DFT results

According to r²SCAN, HgFeTi2 in P4/nmm has a weighted surface energy of the Wulff shape of 1.06 J m-2, a Wulff area ratio A_{hkl}/A_total for the dominant form of 49 % and an elongation of the equilibrium morphology of 1.

According to r²SCAN+rVV10, CsNd12Te14 in Pmm2 has a weighted surface energy of the Wulff shape of 0.40 J m-2, a Wulff area ratio A_{hkl}/A_total for the dominant form of 63 %, a flatness of the equilibrium crystal habit of 2.9, an elongation of the equilibrium morphology of 1.08, a Wulff shape sphericity Ψ of 0.73 and an energy of formation for a particle 5 nanometres in size of -1.534 eV per atom.

At the r²SCAN+rVV10 level, Sc12CsTe15 in P-62m shows a weighted surface energy of the Wulff shape of 0.36 J m-2, a Wulff area ratio A_{hkl}/A_total for the dominant form of 62 %, a flatness of the equilibrium crystal habit of 3.08, an elongation of the equilibrium morphology of 1, a Wulff shape sphericity Ψ of 0.73 and an energy of formation for a particle 5 nanometres in size of -1.293 eV per atom.

At the GGA-PBEsol level, NaSr6O6(O2) in P21/m shows a weighted surface energy of the Wulff shape of 0.26 J m-2, a Wulff area ratio A_{hkl}/A_total for the dominant form of 64 %, a flatness of the equilibrium crystal habit of 3.63, an elongation of the equilibrium morphology of 1, a Wulff shape sphericity Ψ of 0.66 and an energy of formation for a particle 5 nanometres in size of -2.342 eV per atom.

According to r²SCAN, rock-salt TaC in Fm-3m has a weighted surface energy of the Wulff shape of 1.68 J m-2, a Wulff area ratio A_{hkl}/A_total for the dominant form of 100 %, a flatness of the equilibrium crystal habit of 1, an elongation of the equilibrium morphology of 1 and an energy of formation for a particle 5 nanometres in size of -0.514 eV per atom. As measured, TaC (phase not stated) has a mean surface energy of 1.29 J/m² (1373 K).

According to r²SCAN, SrBiO3 in P21/c has a weighted surface energy of the Wulff shape of 0.71 J m-2, a Wulff area ratio A_{hkl}/A_total for the dominant form of 31 %, a flatness of the equilibrium crystal habit of 1.02, an elongation of the equilibrium morphology of 1.03 and an energy of formation for a particle 5 nanometres in size of -1.905 eV per atom.

At the r²SCAN level, Sc18KB30Sb6 in P-31m shows a weighted surface energy of the Wulff shape of 0.69 J m-2, a Wulff area ratio A_{hkl}/A_total for the dominant form of 75 %, a flatness of the equilibrium crystal habit of 5.75, an elongation of the equilibrium morphology of 1, a Wulff shape sphericity Ψ of 0.58 and an energy of formation for a particle 5 nanometres in size of -0.695 eV per atom.

At the r²SCAN level, GaBiO3 in I4/m shows a weighted surface energy of the Wulff shape of 0.62 J m-2, a Wulff area ratio A_{hkl}/A_total for the dominant form of 52 %, a flatness of the equilibrium crystal habit of 1, an elongation of the equilibrium morphology of 1.24, a Wulff shape sphericity Ψ of 0.90 and an energy of formation for a particle 5 nanometres in size of -1.593 eV per atom.

According to r²SCAN, MnNaAs in P4/nmm has a weighted surface energy of the Wulff shape of 0.50 J m-2, a Wulff area ratio A_{hkl}/A_total for the dominant form of 46 %, a flatness of the equilibrium crystal habit of 2.51, an elongation of the equilibrium morphology of 1, a Wulff shape sphericity Ψ of 0.80 and an energy of formation for a particle 5 nanometres in size of -0.587 eV per atom.

According to r²SCAN, PbCu2Ni3 in P4/nmm has a weighted surface energy of the Wulff shape of 0.56 J m-2, a Wulff area ratio A_{hkl}/A_total for the dominant form of 73 %, a flatness of the equilibrium crystal habit of 5.5, an elongation of the equilibrium morphology of 1, a Wulff shape sphericity Ψ of 0.60 and an energy of formation for a particle 5 nanometres in size of 0.189 eV per atom.

At the GGA-PBEsol level, scheelite-type VLuO4 shows a weighted surface energy of the Wulff shape of 0.94 J m-2, a Wulff area ratio A_{hkl}/A_total for the dominant form of 25 %, a flatness of the equilibrium crystal habit of 1.29, an elongation of the equilibrium morphology of 1, a Wulff shape sphericity Ψ of 0.94 and an energy of formation for a particle 5 nanometres in size of -2.934 eV per atom.

According to r²SCAN, VTi4Th2Sr2RbO16 in P21/c has a weighted surface energy of the Wulff shape of 0.58 J m-2, a Wulff area ratio A_{hkl}/A_total for the dominant form of 67 %, a flatness of the equilibrium crystal habit of 3.6, an elongation of the equilibrium morphology of 1.04, a Wulff shape sphericity Ψ of 0.67 and an energy of formation for a particle 5 nanometres in size of -3.315 eV per atom.